When the etch step (*O)3SiF + HF(g) + NH3(g) → (*O)2SiF2 + *OH + NH3(g) (HF breaking the Si-O back bond, with NH3 as the proton's relay) on a-SiO2 (1.4 free OH nm⁻²) (1.45 nm² slab cell, reaction at the Si with starting bonds of 1.58 Å to F and 1.63, 1.63 and 1.65 Å to O, of which the 1.65 Å one is cleaved) is calculated with r2SCAN+rVV10 (remark: one patch of a glass that a learned potential made; one site of one small amorphous model; the surface is metastable, as it has a lower form), the position of the slab's highest filled level prior to reaction, with the vacuum level set to zero is -8.04 eV, the lowest unoccupied level of the slab relative to the vacuum level before reaction is -2.21 eV, the highest occupied energy level of the slab relative to vacuum after the reaction step and removal of any gaseous product is -7.85 eV and the E_LUMO of the reacted slab (E_vac = 0, any gas product removed) is -2.01 eV.
We ran r2SCAN+rVV10 on the reaction N-H* + ZnMe2 → N-ZnMe* + CH4 (first ligand exchange) on β-Si3N4(0001) surface with 6.0 NH2/nm² and 6.0 NH/nm² (periodic cell with a 1.50 nm² cross section) and found that its slab HOMO energy vs. vacuum after reaction (any gas-phase product removed) is -4.38 eV, its post-reaction slab LUMO (vs. vacuum, any volatile product removed) is -0.72 eV and its μ_after − μ_before for the surface in this step (per cell, outward component, without any gaseous product) is -0.11 e Å.
We ran r2SCAN+rVV10 on the reaction GeCl3* + H* → GeCl2* + HCl(g) (elimination from an adsorbed fragment; the group's Cl leaves with the other site's H) at neighbouring atoms of two dimers in one row (Ge-GeCl3 and Ge-H) on 2×1-reconstructed Si(001) with all other surface sites terminated by H (periodic cell with a 2.36 nm² cross section) (remark: its k-points omit Γ, so the gap may be too wide) and found that its ε_HOMO of the starting slab relative to the vacuum level is -5.71 eV and its slab LUMO energy relative to vacuum before the reaction step is -3.72 eV.
When the reaction O-H* + Zr(MeCp)2Me(OMe) → O-Zr(MeCp)2(OMe)* + CH4 (first ligand exchange) on α-Al2O3(0001) hydroxylated to 15.3 bridging OH/nm² (periodic cell with a 1.37 nm² cross section) is calculated with r2SCAN+rVV10, the ε_HOMO of the starting slab relative to the vacuum level is -5.57 eV, the slab LUMO energy relative to vacuum before the reaction step is -0.60 eV, the slab HOMO energy vs. vacuum after reaction (any gas-phase product removed) is -4.93 eV and the post-reaction slab LUMO (vs. vacuum, any volatile product removed) is -1.67 eV.
When the reaction O-H* + AlMe3 → O-AlMe2* + CH4 (first ligand exchange) on AlN(10-10) terminated by Al–OH and N–H groups (one per surface Al and N, respectively) (periodic cell with a 0.93 nm² cross section) is calculated with r2SCAN+rVV10, the slab HOMO energy vs. vacuum after reaction (any gas-phase product removed) is -6.05 eV, the post-reaction slab LUMO (vs. vacuum, any volatile product removed) is -2.35 eV and the μ_after − μ_before for the surface in this step (per cell, outward component, without any gaseous product) is -0.26 e Å.
When the etch step (*Si)2(*SiH)Si• + Cl2(g) → (*Si)2(*SiH)SiCl + Cl(g) (the dangling bond taking Cl from Cl2) on Si(100)-(2×1), with one H on each dimer atom (1.18 nm² cell) is calculated with r2SCAN+rVV10 (remark: its k-points omit Γ, so the gap may be too wide), the position of the slab's highest filled level prior to reaction, with the vacuum level set to zero is -5.11 eV and the lowest unoccupied level of the slab relative to the vacuum level before reaction is -3.98 eV.